DFT results

When an O vacancy near the interface of amorphous Al2O3 on amorphous InGa3Zn2O8 (1.2 Å into the amorphous Al2O3 from interface 1) is calculated with TASK (remark: one site in one model; shallow levels aren't counted; a nearby site is lower; a lower state of another sort isn't counted; includes a wider rearrangement of the stack; a lower structure may be missing), the stable charge state at the a-InGa3Zn2O8 VBM is 2 e and the stable charge state with the Fermi level at the conduction band minimum of a-InGa3Zn2O8 is 0.00 e.